Simulation summary

AlBN2 (P-4m2) by PBE -> electron effective mass m* 0.42 m₀
α-Ga4GeO8, at 12 GPa by BLYP -> electron effective mass m* 0.26 m₀